Within DFT-r2SCAN, a 2D sheet of Se₂Ti is found to have an electronic density of states near the Fermi level (within about 0.4 eV) of 0.202 states/eV per atom.

MgP₂Si [#33] was studied in r2SCAN+rVV10 (remark: doubtful: it includes the strain energy of another functional's geometry), where its formation energy from the elements equals -0.51 eV/atom.

Within DFT-PBEsol, the (001) B₁₂Zr surface [#225] (thickness t = 3.7 Å) is found to have a specific surface energy of 3.89 J/m2.

A neutral Al vacancy (site 1 of 2) in GaAl2As3 [P3m1] (under +1% of biaxial strain in the (0001) plane ({111} on the underlying cubic axes), 54-atom cell, from the pure elements) was studied in DFT-PBEsol (remark: doubtful), where its E_form equals 3.94 eV.

the (100) Pb₂SSe surface [#129] (thickness t = 4.2 Å) was studied in DFT-PBEsol, where its specific surface energy equals 0.25 J/m2.

Within PET-OMat-S (machine-learned potential), a neutral O vacancy in stishovite (O₂Si) [#136] (silicon-rich, 24 atoms/cell) is found to have an E_form of 2.45 eV.

Within rSCAN, the (001) face-centered cubic Au surface (thickness t = 6.1 Å) is found to have a vacuum work function of 5.21 eV. In experiments on the (001) surface of Au (Fm-3m), the work function is 5.47 eV (fcc, single crystal, (001) face).

Within DFT-PBE, a Sb-for-Si substitution in GeN₂OSi [#8] (on 1 of 6 sublattice sites) is found to have a total spin magnetic moment of the cell of 1 Bohr magnetons and a max. atomic spin moment m_s of 0.192 Bohr magnetons.

Within DFT-PBE, the (001) rock-salt PbSe surface [#225] (thickness t = 12.2 Å) is found to have an ionization potential (IP) of 4.26 eV.

A neutral N vacancy (site 2 of 2) in β-Nb2N [P-31m] (27-atom cell, Nb-rich) was studied in PET-OMat-S (machine-learned potential), where its E_form equals 0.72 eV.

Within DFT-PBEsol, SiAsPO7 [P21] is found to have a calculated density of 4.031 g/cm3, an average distance from each atom to its closest neighbor of 1.615 Å, a lattice parameter along the a axis of 4.430 Å, a lattice parameter b of 7.309 Å, a c of 6.459 Å and a conventional-cell β of 104.3 °.

the (100) CGe₂Si₂Sn surface [#44] (thickness t = 3.8 Å) was studied in DFT (LDA), where its average distance from each atom to its closest neighbor equals 2.027 Å, its separation of the film's two opposite outermost atomic planes equals 2.968 Å and its separation of the closest pair of atoms equals 1.795 Å.

The (100) surface of GeSiO4 [Pmn21] (8.4 Å film) was studied in HSE06@PBE, where its electron affinity χ equals 5.30 eV.

Within DFT-PBE, ScTi2N3 [Immm] is found to have a calculated density of 4.983 g/cm3, an average distance from each atom to its closest neighbor of 2.141 Å, a lattice parameter along the a axis of 3.058 Å, a lattice parameter b of 4.338 Å, a c of 9.179 Å and an average distance from Ti to its 6 nearest neighbors of 2.152 Å.

A (100) slab of MoW₄ (film thickness ~13 Å, {211}-oriented with respect to the parent cubic axes) was studied in DFT-PBEsol, where its electronic density of states near the Fermi level (within about 0.2 eV) equals 0.724 states/eV per atom.

The (001) surface of gamma-SnF2 [P41212] (8.2 Å film) was studied in DFT-PBE, where its electron affinity χ equals 2.06 eV.